Simulation summary

Formula & Space group & Case & Functional & Remark & Result \\
\hline
Pd5Ag4 & I4/mmm & (100) surface, 8.4 Å film & DFT-PBEsol & - & theoretical band gap 0.00 eV \\
Sr-Ag-Zn compound Sr2AgZn & #123 & - & DFT-r2SCAN & - & cell volume per atom 29.4 A^3/atom \\
Pb2CdSn2S5 (lead cadmium tin sulfide) & #166 & - & DFT-PBEsol & - & cell volume per atom 23.7 A^3/atom \\
H2FePO5 & #15 & N substituting for O (N_O) (next to 2 H), 3.33% N & DFT-HSE06 & not the ground state & lattice constant a 6.690 Å; cell parameter along the b axis 7.856 Å; c lattice constant 7.430 Å; mean dopant-site bond length (CN = 2) 1.039 Å; volumetric strain based on volume per atom 0.068 % \\
KTlO2 (potassium thallium oxide) & #166 & (11-20) slab, 3.4 Å film & DFT-r2SCAN & - & surface energy σ 0.55 J/m² \\
Rb2NaRhF6 & Fm-3m & (110) surface, 6.0 Å film & DFT-HSE06 & - & ionization potential (IP) 6.41 eV \\
ordered CdSe0.625Te0.375 & #156 & neutral vacancy on the Cd sublattice (V_Cd) (site 2 of 8), 48-atom cell, from the pure elements & PET-OMat-S (machine-learned potential) & - & defect formation energy 2.03 eV \\
In2CrTeO8 & #65 & F substituting for O (F_O) (next to 1 Cr), 1 in 16 & SCAN+rVV10 & - & total spin magnetic moment of the cell 5 μ_B; maximum local spin moment 2.810 μ_B \\
BaAgF6 & R-3m & (11-20) surface, 11.3 Å film & v2-sregTM & - & work function φ 7.68 eV \\
SnPtSe4 (tin platinum selenide) & #164 & neutral vacancy on the Se sublattice (V_Se) (site 1 of 4), 48-atom cell, from the pure elements & rVV10 & - & defect formation energy 1.88 eV \\
ordered Ba0.5Ca0.5Pb2 & #62 & - & HISS & - & theoretical band gap 0.00 eV \\
Fr3IrF6 (francium iridium fluoride) & #225 & - & PET-MAD-S 1.6 (machine-learned potential) & without LO-TO splitting & maximum zone-center phonon frequency (no LO-TO splitting) 517 cm⁻¹ \\